First-principles data

According to hybrid DFT (HSE06), V_O–2F complex near the interface of a-SiO2 on a-InGaZnO4 (0.3 Å into the amorphous SiO2 from interface 1) (remark: one site in one model; this method missed its lab check) has a (+2/+1) charge transition level above the VBM of amorphous InGaZnO4 of 0.03 eV and a (+1/0) charge transition level above the VBM of amorphous InGaZnO4 of 0.77 eV.